Q: What does PBE give for the (10-10) surface of ZrTiN2 (R-3m) (4.5 Å film)?
A: The surface energy is 2.5 J/m2.

Task: estimate the PBE result for the Co2FePt3(010) surface (C2/m) (5.7 Å slab).
Answer: surface energy 2.1 J/m2

Task: estimate the PBE result for the ordered W0.5Mo0.5GeSi(010) surface (Cmmm) (4.0 Å slab).
Answer: surface energy 1.7 J/m2

Q: What does PBEsol give for the ordered In0.5Ga0.5P(100) surface (Pmn21) (4.0 Å slab)?
A: The surface energy is 0.6 J/m2.

Q: What does PET-OMat-S (machine-learned potential) give for the (010) surface of IrNiGe2 (P21/m) (3.6 Å film)?
A: The surface energy is 1.0 J/m2.

Q: What does LDA give for the CaPd2Si2(100) surface (I4/mmm) (4.2 Å slab)?
A: The surface energy is 1.5 J/m2.

Q: What does PBEsol+D3 give for the Ga3PSb2(100) surface (I-4m2) (8.5 Å slab) (remark: doubtful: it includes the strain energy of another functional's geometry)?
A: The surface energy is 0.7 J/m2.

Q: What does PBEsol give for the KRbS3(100) surface (Cmc21) (14.7 Å slab)?
A: The surface energy is 0.3 J/m2.